DFT results

At the DFT (r2SCAN) level, the (001) surface of YTcRu (Cmcm) shows a surface energy of 1.90 J/m2. According to r²SCAN+rVV10, PbSiF6 (lead fluorosilicate) (P-1) has a net magnetic moment of 0.00 μB/atom. At the DFT (r2SCAN) level, LiZr2ON2 (I4/mmm) shows a formation energy of -2.20 eV/atom. At the DFT (r2SCAN) level, Sc2Tc2C3 (C2/m) (spin-orbit: if heavy) shows a logarithmic mean energy of the phonons that couple in r2SCAN, with any correction for spin-orbit coupling of 25.9 meV, a London penetration depth without defects in r2SCAN, with any correction for spin-orbit coupling of 64 nm, a coherence length without defects in r2SCAN, with any correction for spin-orbit coupling of 276 nm, a spread of the superconducting gap over the Fermi surface in r2SCAN, with any correction for spin-orbit coupling of 52 % and a product of λ and the phonons' mean square energy in r2SCAN, with any correction for spin-orbit coupling of 784 meV².